DFT results

Ca2TiSnO6 in #25
functional: PBEsol
remark: doubtful
average electron effective mass: 0.69 m_e

Al3BN4 in #215, (001) in-plane biaxial strain of +3.6%, no out-of-plane cell relaxation
functional: PBEsol
average electron effective mass: 0.49 m_e

SiO2 in P6222, +2.4% biaxial strain in the (10-10) plane, other dimensions held
functional: GLLB-SC
remark: doubtful: the differences between the cells may be largely numerical noise or rounding
average electron effective mass: 0.56 m_e
expt.: SiO2 (amorphous): electron mass = 0.5 m_e (film, tunnelling effective mass, thermally grown thin oxide, Fowler-Nordheim tunnelling)

LuNaSSe in #109, +0.5% strain applied along the [110] axis
functional: PBE
average electron effective mass: 0.38 m_e

GaAl3As4 in Cm, +3% shear strain between [001] and [010]
functional: r2SCAN
average electron effective mass: 0.17 m_e

wurtzite gallium phosphide in #186, +0.8% strain applied along the [11-20] axis
functional: PW91
average electron effective mass: 0.18 m_e
expt.: GaP (F-43m): electron mass = 0.25 m_e (n-type, cyclotron mass, B along [100], pulsed-field cyclotron resonance)

titanium dioxide(B) in #12
functional: GLLB-SC
remark: doubtful
average electron effective mass: 2.81 m_e
expt.: TiO2 (anatase, I41/amd): electron mass = 1 m_e (approximate)

PbHgTe2 in R3m
functional: PBE+D3
average electron effective mass: 0.26 m_e